Calculated properties

HSE06 on r2SCAN geometries run on Ga2O3 (amorphous), Ga atom (bonded to 4 O; 3.45 Å from the defect) at interstitial H (charge -1; as H on metal; nearest metals Ga at 1.5 Å, Ga at 2.9 Å, Ga at 2.9 Å, Ga at 3.0 Å and Ga at 3.0 Å) (remark: such values missed their lab check; a learned potential made the glass; usually not the lowest form at this charge; includes a lasting rearrangement of the glass) finished: quadrupole coupling C_Q of ⁷¹Ga = -21.5 MHz
ωB97M-V//ωB97X-D3(BJ) run on the gas-phase protolysis IrF6 + N2H4 → Ir(NH2NH)F5 + HF (remark: this method missed its lab check on transition metals' reaction enthalpies; spin-contaminated; strong spin-orbit coupling is left out) finished: reaction enthalpy at 298 K = -240.8 kJ/mol, Gibbs energy of reaction at 100 °C and 1 bar = -240.7 kJ/mol, Gibbs energy of reaction at 200 °C and 1 bar = -240.8 kJ/mol, Gibbs energy of reaction at 300 °C and 1 bar = -241.1 kJ/mol, Gibbs energy of reaction at 400 °C and 1 bar = -241.6 kJ/mol
r²SCAN run on amorphous phase of InGaZnO4 (3 K/ps quench), O atom (bonded to 2 In, 1 Ga and 1 Zn at 1.85 to 2.26 Å), defect-free, quenched sample 1 (remark: such values missed their lab check; a learned potential made the glass) finished: quadrupole coupling C_Q of ¹⁷O = -3.86 MHz, field-gradient asymmetry η = 0.38
r2SCAN+rVV10 with PBEsol's Born charges and ε∞ run on perovskite-type SrTiO3, (110) film clamped to the lattice of CaRuO3, space group Imm2, pseudocubic axes a ≤ b, single domain at 0 K and fixed strain (remark: this method missed its lab check; a very soft mode makes the permittivity uncertain normal to the film; functionals disagree over twofold along one direction; functionals disagree on whether it's polar; the cell is polar, so this may be a frozen ferroelectric's response; omits the quantum motion that keeps real SrTiO3 non-polar) finished: lowest principal static permittivity = 112, middle principal static permittivity = 450, highest principal static permittivity = 1220
r²SCAN run on alpha-Al2O3, H_{O}, charge -1, H relaxed off the site, like an interstitial beside a vacancy finished: displacement of H from the lattice site = 1.77 Å
HSE06-D3(BJ)//r2SCAN+rVV10 run on amorphous Si3N4 film surface with NH2 and NH site densities of 4.3 and 4.3 nm⁻², respectively, reaction Mo(cht)(CO)3 → Mo(cht)(CO)2* + CO (Mo(cht)(CO)3 = tricarbonyl(cycloheptatriene)molybdenum) at a full inhibitor layer of acetylacetone (enol) (bound by Hacac + NH2* → C5H7O2* + NH3; 3.4 per nm²), less one molecule per cell,, 1.16 nm² cell (remark: not checked against measurements; its edge-sharing tetrahedra may be unusually reactive; one patch of a glass that a learned potential made; the separated products may be too high; the slab has a lower form) finished: reaction energy (from the separated reactants to the separated products) = 1.91 eV
r2SCAN on HSE06 geometries run on wurtzite GaN [P63mc], Zn on Ga's site, charge 0, spin 1/2, about Cs symmetry, nucleus: Ga with 4 N at 1.92 to 1.96 Å, 3.28 Å from the atom with the most spin finished: quadrupole coupling eQVzz/h of ⁶⁹Ga = -7.65 MHz, net spin on the atom (in its Voronoi cell) = 0.000 electrons
PBE0-D3(BJ)//ωB97X-D3(BJ) run on the gas-phase ion-pair formation e⁻ + SiHEt → SiH⁻ + C2H5⁺ + e⁻ (remark: not checked against measurements) finished: thermochemical threshold energy at 0 K = 9.70 eV
r2SCAN+SOC run on hexagonal CaPdPb [#189], r2SCAN structure finished: mean Fermi velocity = 5.26 ×10⁵ m/s
transition-state theory on optB88-vdW//r2SCAN+rVV10 run on amorphous HfO2 film surface with an areal OH density of 6.7/nm², (cyclopentadienyl)tris(dimethylamido)hafnium adsorbed on a full inhibitor layer of (dimethylamino)trimethylsilane (bound by SiMe3(NMe2) + H* → SiC3H9* + C2H7N; 2.5 per nm²), less one molecule per cell,, 1.19 nm² cell, gas at 10 Pa (remark: not checked against measurements; one patch of a glass that a learned potential made; with estimated vibrations) finished: log10 of the equilibrium fractional coverage by the intact molecule, ignoring reactions (250 °C) = -2.6
r2SCAN + T-matrix and Boltzmann transport run on cubic BAs [#216], H_{As}, neutral, H relaxed off the site, 1e20 defects/cm³ (remark: this method missed its lab check) finished: mean phonon-defect scattering rate (1.5 THz) = 1.2 ns⁻¹, mean phonon-defect scattering rate (2 THz) = 4.1 ns⁻¹, mean phonon-defect scattering rate (3 THz) = 28 ns⁻¹, mean phonon-defect scattering rate (4 THz) = 99 ns⁻¹, mean phonon-defect scattering rate (6 THz) = 89 ns⁻¹, mean phonon-defect scattering rate (8 THz) = 86 ns⁻¹
optB88-vdW//rev-vdW-DF2 run on O2 adsorbate on Ru(0001) (remark: the same calculation in rev-vdW-DF2 missed its lab check; some starts fell apart, so it may be short-lived) finished: adsorption energy (negative if bound) = -1.02 eV, formation energy (against H2O(g) and H2(g)) = 3.75 eV
transition-state theory on ωB97M-V//PBE0-D3(BJ) run on the gas-phase reaction MoO(OtBu)4 → MoO(OH)(OtBu)3 + Me2C=CH2 (remark: not checked against measurements) finished: log10 of the high-pressure rate constant in s⁻¹ (200 °C) = -6.7, log10 of the high-pressure rate constant in s⁻¹ (300 °C) = -3.1, log10 of the high-pressure rate constant in s⁻¹ (400 °C) = -0.5
RPBE on rescaled PBEsol geometries run on cubic Mo [#229], (523) surface plane, unreconstructed, vicinal to (211) (remark: not checked against measurements) finished: work function = 4.0 eV [observed: Mo (bcc, Im-3m): work function 4.6 eV]
LAK on r2SCAN geometries run on amorphous In-Ga-Zn-O (In:Ga:Zn = 3:1:2), O atom (bonded to 2 In and 2 Zn; 3.75 Å from the defect) at an O vacancy holding one H (charge -1; as H on metal; the missing O was bonded to 3 In; nearest metals In at 1.5 Å, In at 2.2 Å, Ga at 2.5 Å, In at 2.7 Å and In at 3.5 Å) (remark: such values missed their lab check; a learned potential made the glass; it may ionize in a larger cell; metals trap two of the electrons, and in HSE06 such forms are almost never as stable as charge +1; includes a lasting rearrangement of the glass) finished: quadrupole coupling C_Q of ¹⁷O = -1.08 MHz
LDA on r2SCAN+rVV10 geometries run on MFM capacitor at 0 V (ferroelectric: tetragonal P4mm PbTiO3 (001), both electrodes: Pt (001)), 17 cation planes thick, ending in TiO2, fcc Pt strained to fit the film, abrupt single-domain model, with Sn in place of all the outermost cations at its top interface (remark: not checked against measurements; carriers spilled into the film in r2SCAN+rVV10, so barriers and fields reflect a pinned band edge, not the interface; such voltages were far off in lab checks, mostly with the wrong sign) finished: built-in voltage (top electron barrier minus bottom, at zero displacement field) = 0.68 V